Zr7AlN2 (space group Fm-3m) by DFT (PBEsol) -> lowest optical phonon at the zone centre (negative if imaginary) 53.56 cm⁻¹
cubic double perovskite Ba2UZnO6, biaxially strained by +1.5% in the (001) plane by DFT (r2SCAN) -> lowest optical phonon at the zone centre (negative if imaginary) -43.93 cm⁻¹, mean electronic relative permittivity 4.487, long-wavelength refractive index (mean over directions) 2.118